{"compound": "monoclinic Sn₃GeO₈", "space_group": "P2/m", "method": "SevenNet-l3i5 (machine-learned potential)", "volume [Å^3/atom]": 11.9}
{"compound": "rhombohedral Be₃CdS₂Te₂(11-20)", "space_group": "R3m", "system": "film thickness 9.8 Å", "method": "MACE-MPA-0 (machine-learned potential)", "surface energy γ [J/m²]": 0.20}
{"compound": "trigonal GaAl₂P₂As", "space_group": "P3m1", "system": "Hg(Al) center (next to 3 As and 1 P), sublattice concentration 1/8", "method": "HSE", "calculated largest gap near EF [eV]": 1.411, "calculated energy gap between occupied and unoccupied states [eV]": 0.000}
{"compound": "tetragonal Fe₂CoNi(110)", "space_group": "P4/mmm", "system": "film thickness 6.1 Å", "method": "DFT-LDA", "surface energy γ [J/m²]": 2.50}
{"compound": "rhombohedral Fe₂O₃ (iron(III) oxide)", "space_group": "R-3c", "lab value": "Fe2O3 (γ): saturation moment per atom = 0.46 μB", "method": "PBE+U", "net spin moment [Bohr magnetons per atom]": 1.99}
{"compound": "α-cristobalite silica(001)", "space_group": "P4₁2₁2", "system": "film thickness 8.8 Å", "lab value": "SiO2 (amorphous): ionisation energy = 9.4 eV", "method": "PBE+D3(BJ)", "ionisation energy [eV]": 8.05}
{"compound": "CoIr", "space_group": "P4/mmm", "method": "r²SCAN", "remark": "doubtful", "compression modulus [GPa]": 144}
{"compound": "orthorhombic TaWGeSi₃", "space_group": "Amm2", "method": "PET-OMat-S (machine-learned potential)", "compression modulus [GPa]": 184}
{"compound": "tetragonal In₃P₂As(100)", "space_group": "I-4m2", "system": "film thickness 8.5 Å", "method": "HSE", "calculated minimum direct band gap [eV]": 1.695}
{"compound": "rhombohedral lanthanum oxyfluoride(0001)", "system": "film thickness 6.7 Å", "method": "HSE06@PBE", "CBM depth below vacuum [eV]": 0.90}
{"compound": "tetragonal Pb₂SSe(100)", "space_group": "P4/nmm", "system": "film thickness 4.3 Å", "method": "PET-OMAD-S (machine-learned potential)", "surface energy γ [J/m²]": 0.26}
{"compound": "Cr3AlO4Cl4", "system": "neutral Cr vacancy (6-fold site) in a sheet, 24-atom cell", "method": "r²SCAN", "remark": "doubtful", "ionisation energy [eV]": 6.74}
{"compound": "rhombohedral PbSnTe₂", "space_group": "R-3m", "system": "neutral Sn(Pb) center, vs. pure elements, 28 atoms/cell", "method": "GGA-PBEsol", "remark": "doubtful", "formation energy [eV]": 0.19}
{"compound": "beta-indium monoselenide", "space_group": "P6₃/mmc", "system": "sheet, 3-layer slab", "method": "r2SCAN+D3(BJ)", "⟨dNN⟩ [angstrom]": 2.643, "thickness t measured between outermost atomic centres [angstrom]": 22.30, "average layer spacing d_avg [angstrom]": 8.489}
{"compound": "cubic STO", "space_group": "Pm-3m", "system": "Nb(Ti) center, sublattice concentration 1/8", "method": "AM05", "remark": "doubtful: it includes the strain energy of another functional's geometry", "energy of substitution [eV]": 1.03}
{"compound": "Nb2CN", "space_group": "Imm2", "system": "(100) surface, 6.0 Å film", "method": "GGA-PBE", "⟨dNN⟩ [angstrom]": 2.114, "geometric slab thickness excluding atomic radii [angstrom]": 4.272, "shortest interatomic distance d_min [angstrom]": 2.025}
{"compound": "Cu2Sb-type manganese aluminum germanide", "space_group": "P4/nmm", "method": "SevenNet-0 (machine-learned potential)", "enthalpy of formation [eV per atom]": -0.24}
{"compound": "SiGeC2", "space_group": "P4/mmm", "method": "MACE-MPA-0 (machine-learned potential)", "GH [GPa]": 136.6, "VRH Young's modulus [GPa]": 329.3, "mixing energy relative to GeC and SiC in the Fm-3m structure [meV atom⁻¹]": 47.37}
{"compound": "YInP2", "space_group": "R-3m", "system": "(11-20) surface, 6.0 Å film", "method": "GGA-PBE", "average DOS within approximately ±0.2 eV of the Fermi level [states/eV per atom]": 0.640}
{"compound": "RbO", "space_group": "Immm", "system": "(100) surface, 12.5 Å film", "method": "HSE06@PBE", "CBM depth below vacuum [eV]": 0.85}
{"compound": "PbGe₃Se₄", "system": "sheet", "method": "GGA-PBE", "CBM effective mass [m_0]": 0.54}
{"compound": "TiZn", "system": "(110) film, thickness of about 9 Å, with substitution of the outermost Zn by Pd", "method": "GGA-PBEsol", "electron work function [eV]": 4.25}
{"compound": "monoclinic LiBiCl₄", "space_group": "C2/m", "system": "sheet, 1 monolayer", "method": "DFT-LDA", "cleavage energy [J/m²]": 0.16}
{"compound": "monoclinic InGaAlN₃", "space_group": "Cm", "system": "Ge(In) center (site 2 of 2), sublattice concentration 1/6", "method": "GGA-PBE", "energy of substitution [eV]": -0.03}